Calculated properties

RhPt2 in Immm, no spin; DFT (r2SCAN); calculated bandgap: 0.0 eV
Sc5S7 in C2/m, interstitial He; DFT (r2SCAN) (remark: in a cell of 24 atoms); He–host binding energy for a single guest atom: -1.12 eV; relaxation volume of one He interstitial: 6.3 Å³
Ni<sub>3</sub>Ca<sub>2</sub>O<sub>8</sub> in #12; r²SCAN+rVV10; atomic volume: 11 A^3/atom
ZrNb5C6 in C2/m, (131) surface; DFT (r2SCAN); surface energy γ: 1.6 J m-2
lithiotantite (Ta<sub>3</sub>LiO<sub>8</sub>), (001) face; DFT (r2SCAN) (remark: with the H2O split); E<sub>ads</sub>(H<sub>2</sub>O) on a metal or metalloid ion: -1.94 eV; relative energy of adsorption ΔE<sub>ad</sub>(H<sub>2</sub>O) − ΔE<sub>ad</sub>(NH<sub>3</sub>) at a surface metal or metalloid ion: -0.50 eV
InB3O6 in Ibam; DFT (r2SCAN); heat of formation: -2.3 eV per atom
Ca2Pt2In in C2/c; r²SCAN+rVV10; G: 33 GPa; Young's modulus (Y): 86 GPa
TlRbSiS<sub>3</sub> in #12; hybrid DFT (HSE06); heat of formation: -1.0 eV per atom
W<sub>2</sub>O<sub>3</sub>I<sub>4</sub> in #12; r²SCAN+D4; atomic volume: 26 A^3/atom
Bi<sub>8</sub>AlNi<sub>8</sub>Pr<sub>7</sub> in #216; DFT (r2SCAN); D<sub>calc</sub>: 9.13 g/cm³; decomposition energy (negative if stable): 162 meV atom⁻¹; Fermi-level density of states: 0.07 per eV per atom
Au<sub>4</sub>Ba<sub>3</sub>Sb<sub>4</sub> in #12, (311) face; r²SCAN+rVV10; surface energy γ: 0.6 J m-2
HoMoO₄Br in C2/m; hybrid DFT (HSE06) (remark: 4f levels left out); calculated bandgap: 2.5 eV
Al<sub>2</sub>Ba<sub>4</sub>NaB<sub>8</sub>O<sub>18</sub>Cl<sub>3</sub> in #102; DFT (r2SCAN); G: 37 GPa; Young's modulus (Y): 93 GPa
VNbP in #62, (210) face; DFT (r2SCAN) (remark: on (210), with the saddle 0.15 eV below the gas); r2SCAN activation energy for H<sub>2</sub>O dissociation from the gas phase: 0.00 eV
zircon VScO<sub>4</sub>, (110) face, against: InP; r²SCAN+rVV10; ionisation energy I at the semilocal level: 8.22 eV; electron affinity (semilocal DFT): 5.21 eV
KMg<sub>4</sub>P<sub>3</sub>O<sub>12</sub> in #2; DFT (r2SCAN); weighted surface energy of the Wulff shape: 0.791 J m-2; surface area fraction of the dominant form on the equilibrium crystal shape: 27 %; Wulff shape flatness: 1.04; elongation ratio of the Wulff shape: 1.37; sphericity of the equilibrium crystal shape: 0.89; formation energy of a 5 nm nanoparticle: -2.728 eV per atom